Computed values

- monoclinic SrMg₁₁Pt (space group C2/m, No. 12), Ba at the Sr position, 1-in-4 replacement: vdW-DF-C09 (remark: doubtful: it includes the strain energy of another functional's geometry) substitution energy -0.06 eV
- tetragonal Fe₂HfF₈ (110) (space group I4̄2m, No. 121), thickness t = 10.4 Å: PBEsol+DMFT largest long-lived d-shell local moment in the paramagnetic state 3.930 μB, largest instantaneous d-electron local moment 3.939 μB
- orthorhombic Ti₂BN (100) (space group Cmcm, No. 63), thickness t = 4.7 Å: HSE06 calculated band gap Eg 0.00 eV
- rhombohedral LuLaO₂ (112̄0) (space group R3̄m, No. 166), thickness t = 10.1 Å: r2SCAN surface formation energy 1.48 J/m2
- hexagonal lithium niobite (space group P6₃/mmc, No. 194), Na at the Nb position, 1-in-8 replacement: r2SCAN+rVV10 substitution energy 3.25 eV
- rhombohedral Pd₃Te₂ (0001) (space group R32, No. 155), thickness t = 10.6 Å: r2SCAN+rVV10 electronic density of states near the Fermi level (within about 0.2 eV) 0.673 states/eV per atom
- hexagonal Sc₅Si₃ (space group P6₃/mcm, No. 193): r2SCAN electronic density of states near the Fermi level (within about 0.4 eV) 0.605 states/eV per atom
- tetragonal CaNi₄Sb₂ (space group P4₂/mnm, No. 136), neutral H interstitial, 28-atom supercell, elemental reference states: r2SCAN E_form -0.23 eV